Computed values

| compound | symmetry | case | method | result |
|---|---|---|---|---|
| In$_4$MgO$_8$Zn | F$\bar{4}$3m | - | r2SCAN+rVV10 | calculated bandgap 2.22 eV |
| BaCu2GeSe4 | I222 | +0.75% biaxial strain in the (001) plane | PBE0 | cell volume per atom 26.5 Å³/atom |